DFT results

crystal, system, theory, "⟨d(H–Cd)⟩ (defect H, 2 neighbors, 64-site cell, 1 k-point) [Å]", "⟨d(Cl–Cd)⟩ (defect Cl, 2 neighbors, 64-site cell, 1 k-point) [Å]"
CdTe, "chlorine–hydrogen defect pair (Cl_Te–H_i), charge 0, Cs symmetry", PBEsol at r2SCAN's lattice, 1.891, 2.607